Calculated properties

PrB3O6 (space group C2/c); r2SCAN+rVV10 (remark: 4f moments left out); net magnetic moment 0.00 μB/atom
scheelite-type RbIO4; HSE06; calculated least direct gap 4.58 eV
SbCl5 (space group C2/c); r2SCAN+D4; density 2.73 g/cm³; energy above competing phases 24 meV/atom
CaRh2As2 (space group I4/mmm); r2SCAN; density 7.28 g/cm³; cohesive energy 4.58 eV/atom; states at Fermi level 0.51 per eV per atom
K8Sb3 (space group P-3m1); r2SCAN; formation energy -0.51 eV/atom
ScCrC2 (space group Pmmn); r2SCAN; largest atomic moment 1.20 μB; magnetisation 0.31 T; size of the spin polarisation at Fermi level 4 %; lead of parallel spins over the best other order 4 meV per magnetic atom
Fr2CdSnPo4 (space group C2/c); r2SCAN+rVV10; density 6.87 g/cm³; energy above competing phases 21 meV/atom
LiSc2Cl6 (space group P42/mnm); r2SCAN; density 2.52 g/cm³; energy above competing phases 11 meV/atom; cohesive energy 4.21 eV/atom